Computed values

reaction Al(N(CH3)2)3* + ZrCp2Cl2* → Al(N(CH3)2)3Cl* + ZrCp2Cl* on Al-terminated D023-ZrAl3(110) by rev-vdW-DF2 => breaking Zr-Cl bond distance at the TS 3.95 angstrom, length of the forming Al-Cl bond in the transition state 2.85 angstrom, ν$_{imag}$ of the transition state (magnitude, slab frozen) 55 1/cm, Bader charge on the adsorbate in the transition state (net) -1.51 e, ΔZPE‡ (forward) -0.01 eV